DFT results

compound; method; remark; electron barrier [eV]; hole barrier [eV]
PdTe/6H-SiC (0001) interface; r2SCAN with HSE06 band edges; this method failed its lab check; 0.91; 2.00
ReB2/4H-SiC (0001) interface; r2SCAN with HSE06 band edges; this method failed its lab check; 0.44; 2.70